DFT results

crystal & space group & system & theory & remark & volume [Å³/atom] \\
\hline
MoWS$_{4}$ & P-6m2 & - & rVV10 & - & 18.6 \\
Pb$_{2}$Pt$_{3}$TeS & R3m & - & MACE-MPA-0 (machine-learned potential) & - & 23.6 \\
AlGaAs2 & P3m1 & 4 + 4 superlattice & DFT (PBEsol) & doubtful & 22.8 \\
GaSc$_{2}$N$_{3}$ & I4/mmm & - & DFT (PBEsol) & - & 10.7 \\